## Mg₂Pb (Fm-3m, no. 225)
DFT (LDA) results
vL (polycrystal): 3.765 km/s
polycrystalline shear wave velocity: 2.189 km/s
elastic Debye temperature θD: 243.9 K
experimental value: Debye temperature = 274 K